First-principles data

FeCrO<sub>3</sub> (R3c), temperature: 300 | r2SCAN+U | four-phonon contribution to the total scattering rate of heat-carrying phonons at room temperature (BTE, r2SCAN+U): 3.3 % | phonon mean free path at 50% cumulative lattice thermal conductivity at room temperature (BTE, r2SCAN+U): 98.6 nm